First-principles data

| compound | method | energy at which direct absorption first reaches 1 per micrometre [eV] | calculated E_onset − Eg [eV] | energy at which direct absorption first reaches 10 per micrometre [eV] | absorption coefficient at 589 nm from direct transitions [per μm] | photovoltaic efficiency limit of a 0.5 μm film from direct optical transitions [%] |
|---|---|---|---|---|---|---|
| orthorhombic O6Ta2Zn | r2SCAN shifted to the HSE06 gap | 4.93 | 0.24 | 5.33 | 0.00 | 0.0 |